Within MACE-MPA-0 (machine-learned potential), neutral Nb on the Si site (site 1 of 3) in NbTi₂Si₃C₆ in P3m1 (48-atom simulation cell, with respect to the elemental phases) is found to have a formation energy of 0.83 eV.
the Ti₂MoGe₆ (001) surface in C222 (6.7 Å thin film) was studied in r2SCAN, where its mean distance to the nearest neighbour equals 2.626 Å, its distance between the film's outermost nuclei equals 4.655 Å and its shortest distance between two atoms equals 2.583 Å.
The neutral P vacancy (site 6 of 6) in ordered InP₀.₇₅As₀.₁₂₅Sb₀.₁₂₅ in Pm (simulation box of 32 atoms) was studied in r2SCAN, where its mean outward shift of the defect site's first shell of neighbours equals -0.097 Å and its largest shift of a host atom equals 0.541 Å.
Within r2SCAN, the neutral Ga vacancy (site 2 of 4) in Ga₈Al₃ in C2/m (44-atom simulation cell, Ga-rich chemical potentials) (remark: doubtful) is found to have a formation energy of -0.21 eV.
Within HSEsol, Ba substituting for Sr (site 1 of 3) in Sr7Au3 in P63mc (7.14% Ba) is found to have a density of states within about 0.4 eV of the Fermi level of 0.662 states/eV per atom.
the Sc₆AlN₇ (100) surface in C2/m (9.8 Å thin film) was studied in r2SCAN+D3(BJ), where its electron affinity equals 2.58 eV.
Neutral Te on the Ag site (site 2 of 5) in Ag₇Te₃Se in Cm (simulation box of 33 atoms) was studied in OFR2, where its density of states within about 0.4 eV of the Fermi level equals 0.361 states/eV per atom.
Within OFR2, Zn-site Al (site 4 of 7) in Zn₇S₄Se₃ in Cm (1/14 substitution) is found to have a calculated widest gap near the Fermi level of 1.758 eV and a calculated gap between filled and empty levels of 0.000 eV.
ordered MnAsSe₂.₅S₁.₅ in P1 was studied in r2SCAN+rVV10, where its calculated band gap equals 0.00 eV.
Within HISS, the ZrTi₂C₃ (110) surface in I4/mmm (6.7 Å thin film) is found to have a density of states within about 0.2 eV of the Fermi level of 0.103 states/eV per atom.
Ag-site Sb in delafossite silver indium oxide in R-3m (1/7 substitution) was studied in rev-vdW-DF2 (remark: doubtful: differences from other cells or methods may come from unequal k-meshes, smearings or other settings), where its largest spin moment on one atom equals 0.426 μB.
Fe₂Zr₃Si₄ in C2/m was studied in r2SCAN, where its density of states within about 0.2 eV of the Fermi level equals 0.461 states/eV per atom.